Calculated properties

Compound	System	Method	Remark	Net s spin on the atom (in its PAW sphere) [electrons]	Net p spin on the atom (in its PAW sphere) [electrons]	Net d spin on the atom (in its PAW sphere) [electrons]
amorphous oxide of Ga and Zn in the atomic ratio 5:1	Ga atom (neighbours O at 1.82, 1.83 and 1.84 Å; nearest metal Ga at 2.80 Å; 1.68 Å from the defect) at an O vacancy with one H 2.5 Å away (charge 0; as H on metal; the missing O was bonded to 2 Ga and 1 Zn; the metals nearest to the vacant site are Ga at 1.7 Å, Ga at 1.8 Å, Zn at 2.4 Å, Ga at 2.9 Å and Ga at 3.1 Å)	HSE06 on r2SCAN geometries	a learned potential made the glass; this form is never the stable one in HSE06	0.030	0.073	0.022
amorphous InGaZnO<sub>4</sub> (a-InGaZnO<sub>4</sub>)	In atom (neighbours O at 2.07, 2.11, 2.19, 2.27, 2.28 and 2.33 Å; nearest metal Zn at 2.99 Å; 6.43 Å from the defect) at an O vacancy holding one H (charge 0; as H on metal; the missing O was bonded to 1 In, 2 Ga and 1 Zn; nearest metals Ga at 1.8 Å, Zn at 2.1 Å, In at 2.3 Å, Ga at 2.4 Å and In at 3.3 Å)	LAK on r2SCAN geometries	a learned potential made the glass; it may ionize in a larger cell; this form is never the stable one in HSE06	0.002	0.000	0.000